1. Ag5PTe2S4 (Amm2): r2SCAN meta-GGA average Bader volume of Ag 20.9 Å3, average Bader volume of P 11.0 Å3, average Bader volume of Te 32.7 Å3, average Bader volume of S 24.1 Å3
2. Ag1 Hf2 N1 Ti1 (P4/mmm): r2SCAN meta-GGA average Bader volume of Hf 15.1 Å3, average Bader volume of Ti 12.1 Å3, average Bader volume of Ag 26.3 Å3, average Bader volume of N 11.9 Å3
3. Te4 V1 (P4/nbm): r2SCAN+rVV10 average Bader volume of V 11.8 Å3, average Bader volume of Te 32.5 Å3
4. F6 Ir1 K1 Tl1 (P3̄1c): r2SCAN meta-GGA average Bader volume of K 21.6 Å3, average Bader volume of Tl 32.6 Å3, average Bader volume of Ir 12.5 Å3, average Bader volume of F 16.4 Å3
5. Cr3 Mg1 O9 (Cc): r2SCAN+U average Bader volume of Mg 4.7 Å3, average Bader volume of Cr 7.9 Å3, average Bader volume of O 17.8 Å3
6. Ir1 S6 Ta2 (C2/m): r2SCAN+rVV10 average Bader volume of Ir 15.1 Å3, average Bader volume of Ta 11.8 Å3, average Bader volume of S 23.0 Å3
7. Bi2 Cs1 Na1 Rb4 (P6̄m2): r2SCAN+rVV10 average Bader volume of Cs 44.0 Å3, average Bader volume of Rb 36.1 Å3, average Bader volume of Na 18.0 Å3, average Bader volume of Bi 86.5 Å3
8. Ag1 C1 Co1 Sc2 (P4/mmm): r2SCAN meta-GGA average Bader volume of Sc 10.8 Å3, average Bader volume of Co 15.8 Å3, average Bader volume of Ag 26.4 Å3, average Bader volume of C 13.1 Å3
9. CePd2Ga3 (P6/mmm): r2SCAN meta-GGA average Bader volume of Ce 20.9 Å3, average Bader volume of Pd 18.7 Å3, average Bader volume of Ga 16.5 Å3
10. In3 Rh1 Sc6 (P2₁/m): r2SCAN meta-GGA average Bader volume of Sc 13.6 Å3, average Bader volume of Rh 32.8 Å3, average Bader volume of In 33.8 Å3
11. NdCoGe2 (Cmcm): r2SCAN meta-GGA average Bader volume of Nd 19.6 Å3, average Bader volume of Co 14.2 Å3, average Bader volume of Ge 20.1 Å3
12. Cl13 Fr2 (P1̄): r2SCAN+rVV10 average Bader volume of Fr 42.2 Å3, average Bader volume of Cl 29.1 Å3
13. Sc4Rh2Pt3 (C2/m): r2SCAN meta-GGA average Bader volume of Sc 10.0 Å3, average Bader volume of Rh 20.8 Å3, average Bader volume of Pt 23.4 Å3
14. Cu1 Ir2 Ti1 (P4/mmm): r2SCAN meta-GGA average Bader volume of Ti 8.5 Å3, average Bader volume of Ir 17.8 Å3, average Bader volume of Cu 10.6 Å3
15. Cr1 Pd6 Sc1 (P4/mmm): r2SCAN meta-GGA average Bader volume of Sc 9.8 Å3, average Bader volume of Cr 10.9 Å3, average Bader volume of Pd 16.9 Å3
16. Al4 Ni1 Tb1 (Cmcm): r2SCAN meta-GGA average Bader volume of Tb 17.5 Å3, average Bader volume of Ni 27.6 Å3, average Bader volume of Al 14.3 Å3
17. Al1 La2 Pd3 Si4 (P4̄m2): r2SCAN meta-GGA average Bader volume of La 20.9 Å3, average Bader volume of Pd 20.6 Å3, average Bader volume of Al 8.8 Å3, average Bader volume of Si 18.1 Å3
18. Ag2 I5 Pt1 (Cm): r2SCAN+rVV10 average Bader volume of Ag 20.4 Å3, average Bader volume of Pt 20.0 Å3, average Bader volume of I 38.0 Å3
19. Cr2 Mn1 O8 Ru1 (Cmmm): r2SCAN+U average Bader volume of Mn 6.7 Å3, average Bader volume of Cr 7.1 Å3, average Bader volume of Ru 9.8 Å3, average Bader volume of O 10.8 Å3
20. Al4 Sr5 (C2/m): r2SCAN meta-GGA average Bader volume of Sr 24.8 Å3, average Bader volume of Al 47.6 Å3
21. C₁₁H₁₂CuMoN₂O₉P₂ (P1̄): r2SCAN+rVV10 average Bader volume of N 12.5 Å3, average Bader volume of H 5.0 Å3, average Bader volume of Cu 10.2 Å3, average Bader volume of Mo 9.1 Å3, average Bader volume of C 10.6 Å3, average Bader volume of P 3.4 Å3
22. Ga3 Ti5 Zn1 (P6₃/mcm): r2SCAN meta-GGA average Bader volume of Ti 12.1 Å3, average Bader volume of Zn 16.7 Å3, average Bader volume of Ga 21.6 Å3
23. Ag1 Y4 Zn3 (R3̄m): r2SCAN meta-GGA average Bader volume of Y 17.5 Å3, average Bader volume of Ag 30.6 Å3, average Bader volume of Zn 27.7 Å3
24. Pt1 Sb3 Zr5 (P6₃/mcm): r2SCAN meta-GGA average Bader volume of Zr 16.0 Å3, average Bader volume of Pt 23.4 Å3, average Bader volume of Sb 29.4 Å3
25. RbKVSeS2 (C2/m): r2SCAN+rVV10 average Bader volume of Rb 28.9 Å3, average Bader volume of K 21.5 Å3, average Bader volume of V 10.6 Å3, average Bader volume of Se 43.6 Å3, average Bader volume of S 35.6 Å3
26. As4 P1 S3 Sc8 (R3̄m): r2SCAN meta-GGA average Bader volume of Sc 10.9 Å3, average Bader volume of As 28.9 Å3, average Bader volume of P 27.8 Å3, average Bader volume of S 25.9 Å3
27. Al3 Ga1 Y2 (Pmm2): r2SCAN meta-GGA average Bader volume of Y 16.7 Å3, average Bader volume of Ga 28.4 Å3, average Bader volume of Al 21.0 Å3
28. La2 N1 Ni1 Pt1 (P4/mmm): r2SCAN meta-GGA average Bader volume of La 20.6 Å3, average Bader volume of Ni 15.6 Å3, average Bader volume of Pt 29.7 Å3, average Bader volume of N 12.0 Å3
29. Mn17 Y1 Zr1 (P1): r2SCAN meta-GGA average Bader volume of Y 16.1 Å3, average Bader volume of Zr 17.2 Å3, average Bader volume of Mn 15.8 Å3
30. Cu6 Y1 Zr2 (P6/mmm): r2SCAN meta-GGA average Bader volume of Y 14.5 Å3, average Bader volume of Zr 14.8 Å3, average Bader volume of Cu 16.6 Å3
31. Al3 Rh1 S6 (R3̄): r2SCAN meta-GGA average Bader volume of Al 4.6 Å3, average Bader volume of Rh 14.2 Å3, average Bader volume of S 24.6 Å3
32. Br6 K1 Li1 Re1 (P3̄1c): r2SCAN+rVV10 average Bader volume of K 21.9 Å3, average Bader volume of Li 3.8 Å3, average Bader volume of Re 15.0 Å3, average Bader volume of Br 38.5 Å3